Q: What does DFT-r2SCAN give for the Cu-Zn-Al compound Cu<sub>8</sub>Zn<sub>2</sub>Al (C2/m)?
A: The bulk modulus is 148 GPa.

Q: What does DFT-r2SCAN give for Hf6IrSn (R-3)?
A: The plasma frequency is 2.54 eV, the rms Fermi velocity is 2.98 ×10⁵ m/s, the resistivity times mean free path is 24.2 ×10⁻¹⁶ Ω m², the lowest plasma frequency is 2.25 eV, the highest plasma frequency is 2.67 eV and the resistivity times mean free path along best axis is 22.1 ×10⁻¹⁶ Ω m².

Q: What does DFT-r2SCAN give for the sodium magnesium mercury fluoride NaMgHgF<sub>5</sub> (C2/c)?
A: The volume is 14.5 Å³/atom.

Task: estimate the DFT-r2SCAN result for the Mg-Zr-Zn compound Mg<sub>2</sub>Zr<sub>2</sub>Zn<sub>15</sub> (R-3m).
Answer: nearest neighbours (Zn–Zn) 2.48 Å, nearest neighbours (Mg–Zn) 2.66 Å and nearest neighbours (Zr–Zn) 3.02 Å